Simulation summary

According to rev-vdW-DF2, a bilayer of α-In2Se3-type In2Te3 (fourfold side down) on α-In2Se3-type In2Te3 (fourfold side up) midway between AcBbA BcCaB and AcBbA CaAbC stacking (stacking notation starts at the bottom, capitals mark anions) (remark: not checked against measurements; a layer's own planes slip at some shifts, so it may keep its form only by symmetry; sensitive to the choice of valence shells) has an energy relative to AcBbA BcCaB stacking of 25.82 meV per unit cell and an interlayer spacing between the facing atomic planes of 3.394 Å.